{"compound": "RhPt₂Zn", "space_group": "R3̄m", "method": "GGA-PBEsol", "second-order elastic constant C12 [GPa]": 177.2, "second-order elastic constant C13 [GPa]": 166.0, "second-order elastic constant C33 [GPa]": 405.5, "second-order elastic constant C44 [GPa]": 73.27, "maximum local spin moment [Bohr magnetons]": 0.318, "polycrystalline Poisson's ratio ν (Hill average)": 0.336}
{"compound": "TiVFeCo", "space_group": "F-43m", "method": "GGA-PBEsol", "second-order elastic constant C12 [GPa]": 171.8, "second-order elastic constant C44 [GPa]": 71.65, "maximum local spin moment [Bohr magnetons]": 1.034, "polycrystalline Poisson's ratio ν (Hill average)": 0.355, "polycrystalline longitudinal sound velocity [km/s]": 6.478, "S-wave velocity of the polycrystalline material [km/s]": 3.075}
{"compound": "VCrFeSi", "space_group": "F4̄3m", "method": "r²SCAN", "remark": "doubtful", "second-order elastic constant C12 [GPa]": 170.6, "second-order elastic constant C44 [GPa]": 151.6, "maximum local spin moment [Bohr magnetons]": 1.171, "polycrystalline Poisson's ratio ν (Hill average)": 0.270, "polycrystalline longitudinal sound velocity [km/s]": 7.774, "S-wave velocity of the polycrystalline material [km/s]": 4.362}
{"compound": "TaNbCrFe", "space_group": "P4mm", "method": "GGA-PBEsol", "second-order elastic constant C12 [GPa]": 159.6, "second-order elastic constant C13 [GPa]": 142.2, "second-order elastic constant C33 [GPa]": 417.3, "second-order elastic constant C44 [GPa]": 52.66, "maximum local spin moment [Bohr magnetons]": 0.503, "polycrystalline Poisson's ratio ν (Hill average)": 0.350}
{"compound": "RuNi₂Cu", "space_group": "R3m", "method": "GGA-PBEsol", "second-order elastic constant C12 [GPa]": 185.6, "second-order elastic constant C13 [GPa]": 133.9, "second-order elastic constant C33 [GPa]": 399.2, "second-order elastic constant C44 [GPa]": 90.27, "maximum local spin moment [Bohr magnetons]": 0.306, "polycrystalline Poisson's ratio ν (Hill average)": 0.317}
{"compound": "Pd₂NiAu", "space_group": "R3̄m", "method": "GGA-PBEsol", "second-order elastic constant C12 [GPa]": 159.4, "second-order elastic constant C13 [GPa]": 140.0, "second-order elastic constant C33 [GPa]": 301.5, "second-order elastic constant C44 [GPa]": 54.69, "maximum local spin moment [Bohr magnetons]": 0.881, "polycrystalline Poisson's ratio ν (Hill average)": 0.362}
{"compound": "CoNiCu₂", "space_group": "P6̄m2", "method": "GGA-PBEsol", "second-order elastic constant C12 [GPa]": 167.3, "second-order elastic constant C13 [GPa]": 108.4, "second-order elastic constant C33 [GPa]": 348.3, "second-order elastic constant C44 [GPa]": 55.98, "maximum local spin moment [Bohr magnetons]": 1.609, "polycrystalline Poisson's ratio ν (Hill average)": 0.328}
{"compound": "Cr2GaC", "space_group": "R-3m", "method": "GGA-PBEsol", "second-order elastic constant C12 [GPa]": 93.31, "second-order elastic constant C13 [GPa]": 129.2, "second-order elastic constant C33 [GPa]": 351.9, "second-order elastic constant C44 [GPa]": 46.23, "polycrystalline Poisson's ratio ν (Hill average)": 0.321, "polycrystalline longitudinal sound velocity [km/s]": 6.393}
{"compound": "TaFe2Pt", "space_group": "I-4m2", "method": "GGA-PBEsol", "second-order elastic constant C12 [GPa]": 236.8, "second-order elastic constant C13 [GPa]": 186.7, "second-order elastic constant C33 [GPa]": 339.4, "second-order elastic constant C44 [GPa]": 111.0, "maximum local spin moment [Bohr magnetons]": 2.021, "polycrystalline Poisson's ratio ν (Hill average)": 0.350}
{"compound": "Rh₂NiAl", "space_group": "Fm3̄m", "method": "GGA-PBEsol", "second-order elastic constant C12 [GPa]": 209.5, "second-order elastic constant C44 [GPa]": 143.3, "maximum local spin moment [Bohr magnetons]": 0.838, "polycrystalline Poisson's ratio ν (Hill average)": 0.361}
{"compound": "MnRuNiGa", "space_group": "F4̄3m", "method": "GGA-PBEsol", "second-order elastic constant C12 [GPa]": 177.4, "second-order elastic constant C44 [GPa]": 122.3, "maximum local spin moment [Bohr magnetons]": 3.139, "polycrystalline Poisson's ratio ν (Hill average)": 0.322, "polycrystalline longitudinal sound velocity [km/s]": 5.843, "S-wave velocity of the polycrystalline material [km/s]": 2.994}
{"compound": "TiMnAl2", "space_group": "P4/mmm", "method": "GGA-PBEsol", "second-order elastic constant C12 [GPa]": 54.03, "second-order elastic constant C13 [GPa]": 101.6, "second-order elastic constant C33 [GPa]": 167.8, "second-order elastic constant C44 [GPa]": 129.2, "maximum local spin moment [Bohr magnetons]": 2.283, "polycrystalline Poisson's ratio ν (Hill average)": 0.240}
{"compound": "FePt₂Au", "space_group": "P4/mmm", "method": "GGA-PBEsol", "second-order elastic constant C12 [GPa]": 142.3, "second-order elastic constant C13 [GPa]": 189.3, "second-order elastic constant C33 [GPa]": 279.7, "second-order elastic constant C44 [GPa]": 72.48, "maximum local spin moment [Bohr magnetons]": 2.931, "polycrystalline Poisson's ratio ν (Hill average)": 0.367}
{"compound": "TiRuFeAl", "space_group": "F4̄3m", "method": "GGA-PBEsol", "second-order elastic constant C12 [GPa]": 146.1, "second-order elastic constant C44 [GPa]": 106.4, "maximum local spin moment [Bohr magnetons]": 0.804, "polycrystalline Poisson's ratio ν (Hill average)": 0.291, "polycrystalline longitudinal sound velocity [km/s]": 6.781, "S-wave velocity of the polycrystalline material [km/s]": 3.679}
{"compound": "CoNiZnGe", "space_group": "F4̄3m", "method": "GGA-PBEsol", "second-order elastic constant C12 [GPa]": 186.0, "second-order elastic constant C44 [GPa]": 95.93, "maximum local spin moment [Bohr magnetons]": 0.521, "polycrystalline Poisson's ratio ν (Hill average)": 0.423}
{"compound": "MoMn₂Al", "space_group": "P4/mmm", "method": "GGA-PBEsol", "second-order elastic constant C12 [GPa]": 139.0, "second-order elastic constant C13 [GPa]": 151.5, "second-order elastic constant C33 [GPa]": 350.4, "second-order elastic constant C44 [GPa]": 95.49, "maximum local spin moment [Bohr magnetons]": 0.428, "polycrystalline Poisson's ratio ν (Hill average)": 0.291}
{"compound": "CoNi₂Cu", "space_group": "P4/mmm", "method": "GGA-PBEsol", "second-order elastic constant C12 [GPa]": 88.71, "second-order elastic constant C13 [GPa]": 174.4, "second-order elastic constant C33 [GPa]": 292.5, "second-order elastic constant C44 [GPa]": 139.6, "maximum local spin moment [Bohr magnetons]": 1.711, "polycrystalline Poisson's ratio ν (Hill average)": 0.296}
{"compound": "YNpSb2", "space_group": "P4/mmm", "method": "GGA-PBEsol", "second-order elastic constant C12 [GPa]": 86.40, "second-order elastic constant C13 [GPa]": 7.12, "second-order elastic constant C33 [GPa]": 187.6, "second-order elastic constant C44 [GPa]": 17.36, "maximum local spin moment [Bohr magnetons]": 3.589, "polycrystalline Poisson's ratio ν (Hill average)": 0.293}
{"compound": "WCrFeAl", "space_group": "F4̄3m", "method": "GGA-PBEsol", "second-order elastic constant C12 [GPa]": 177.9, "second-order elastic constant C44 [GPa]": 138.9, "maximum local spin moment [Bohr magnetons]": 0.649, "polycrystalline Poisson's ratio ν (Hill average)": 0.287, "polycrystalline longitudinal sound velocity [km/s]": 6.222, "S-wave velocity of the polycrystalline material [km/s]": 3.403}
{"compound": "RhNi3", "space_group": "I4/mmm", "method": "GGA-PBEsol", "second-order elastic constant C12 [GPa]": 195.7, "second-order elastic constant C13 [GPa]": 189.5, "second-order elastic constant C33 [GPa]": 335.0, "second-order elastic constant C44 [GPa]": 150.7, "maximum local spin moment [Bohr magnetons]": 0.714, "polycrystalline Poisson's ratio ν (Hill average)": 0.299}
{"compound": "FeRhCoGa", "space_group": "F4̄3m", "method": "GGA-PBEsol", "second-order elastic constant C12 [GPa]": 191.3, "second-order elastic constant C44 [GPa]": 119.3, "maximum local spin moment [Bohr magnetons]": 2.994, "polycrystalline Poisson's ratio ν (Hill average)": 0.354, "polycrystalline longitudinal sound velocity [km/s]": 5.571, "S-wave velocity of the polycrystalline material [km/s]": 2.646}
{"compound": "ScTiCo₂", "space_group": "Fm3̄m", "method": "GGA-PBEsol", "second-order elastic constant C12 [GPa]": 99.26, "second-order elastic constant C44 [GPa]": 57.05, "maximum local spin moment [Bohr magnetons]": 0.628, "polycrystalline Poisson's ratio ν (Hill average)": 0.313, "polycrystalline longitudinal sound velocity [km/s]": 6.018, "S-wave velocity of the polycrystalline material [km/s]": 3.137}
{"compound": "Co₂PdNi", "space_group": "I4̄m2", "method": "GGA-PBEsol", "second-order elastic constant C12 [GPa]": 185.4, "second-order elastic constant C13 [GPa]": 182.0, "second-order elastic constant C33 [GPa]": 315.7, "second-order elastic constant C44 [GPa]": 140.4, "maximum local spin moment [Bohr magnetons]": 1.816, "polycrystalline Poisson's ratio ν (Hill average)": 0.306}
{"compound": "Co₃Ag", "space_group": "P6̄m2", "method": "r²SCAN", "second-order elastic constant C12 [GPa]": 138.3, "second-order elastic constant C13 [GPa]": 103.3, "second-order elastic constant C33 [GPa]": 271.2, "second-order elastic constant C44 [GPa]": 49.98, "maximum local spin moment [Bohr magnetons]": 1.968, "polycrystalline Poisson's ratio ν (Hill average)": 0.334}
{"compound": "Nb2Fe", "space_group": "I4/mmm", "method": "GGA-PBEsol", "second-order elastic constant C12 [GPa]": 191.7, "second-order elastic constant C13 [GPa]": 162.2, "second-order elastic constant C33 [GPa]": 250.1, "second-order elastic constant C44 [GPa]": 55.17, "maximum local spin moment [Bohr magnetons]": 1.084, "polycrystalline Poisson's ratio ν (Hill average)": 0.398}
{"compound": "TiMnRuSn", "space_group": "F-43m", "method": "GGA-PBEsol", "second-order elastic constant C12 [GPa]": 155.2, "second-order elastic constant C44 [GPa]": 113.1, "maximum local spin moment [Bohr magnetons]": 1.111, "polycrystalline Poisson's ratio ν (Hill average)": 0.298, "polycrystalline longitudinal sound velocity [km/s]": 6.014, "S-wave velocity of the polycrystalline material [km/s]": 3.229}
{"compound": "FePt2Zn", "space_group": "P4/mmm", "method": "r²SCAN", "second-order elastic constant C12 [GPa]": 111.6, "second-order elastic constant C13 [GPa]": 166.4, "second-order elastic constant C33 [GPa]": 266.4, "second-order elastic constant C44 [GPa]": 97.08, "maximum local spin moment [Bohr magnetons]": 3.366, "polycrystalline Poisson's ratio ν (Hill average)": 0.325}
{"compound": "FePt₂Ga", "space_group": "I4/mmm", "method": "r²SCAN", "second-order elastic constant C12 [GPa]": 204.4, "second-order elastic constant C13 [GPa]": 154.8, "second-order elastic constant C33 [GPa]": 301.1, "second-order elastic constant C44 [GPa]": 68.96, "maximum local spin moment [Bohr magnetons]": 3.262, "polycrystalline Poisson's ratio ν (Hill average)": 0.350}
{"compound": "Co2AlSi", "space_group": "Fm-3m", "method": "r²SCAN", "second-order elastic constant C12 [GPa]": 157.2, "second-order elastic constant C44 [GPa]": 145.7, "maximum local spin moment [Bohr magnetons]": 0.732, "polycrystalline Poisson's ratio ν (Hill average)": 0.265, "polycrystalline longitudinal sound velocity [km/s]": 7.615, "S-wave velocity of the polycrystalline material [km/s]": 4.306}
{"compound": "ScHfRuCo", "space_group": "P4mm", "method": "GGA-PBEsol", "second-order elastic constant C12 [GPa]": 114.5, "second-order elastic constant C13 [GPa]": 88.94, "second-order elastic constant C33 [GPa]": 284.6, "second-order elastic constant C44 [GPa]": 63.55, "polycrystalline Poisson's ratio ν (Hill average)": 0.295, "polycrystalline longitudinal sound velocity [km/s]": 5.113}
{"compound": "TiCrIrZn", "space_group": "F4̄3m", "method": "GGA-PBEsol", "second-order elastic constant C12 [GPa]": 158.9, "second-order elastic constant C44 [GPa]": 132.1, "maximum local spin moment [Bohr magnetons]": 2.822, "polycrystalline Poisson's ratio ν (Hill average)": 0.295, "polycrystalline longitudinal sound velocity [km/s]": 5.439, "S-wave velocity of the polycrystalline material [km/s]": 2.932}
{"compound": "quaternary Heusler TiFeCoSn", "method": "GGA-PBEsol", "second-order elastic constant C12 [GPa]": 160.2, "second-order elastic constant C44 [GPa]": 98.69, "maximum local spin moment [Bohr magnetons]": 0.735, "polycrystalline Poisson's ratio ν (Hill average)": 0.328, "polycrystalline longitudinal sound velocity [km/s]": 5.817, "S-wave velocity of the polycrystalline material [km/s]": 2.946}